Calculated properties

Ti₂Pt(100) surface [I4/mmm], 6.3 Å film / DFT-HSE06 / work function 3.61 eV
PdAuAg₄(010) surface [C2/m], 4.1 Å film / DFT-PBEsol / surface energy 1.28 J/m²